Calculated properties

When monoclinic AlBNP (C2/m) (at 10 GPa) is calculated with r²SCAN+rVV10, the largest Al–ligand distance in the first coordination shell is 2.049 Å and the (V − V0)/V0 is -7.543 %.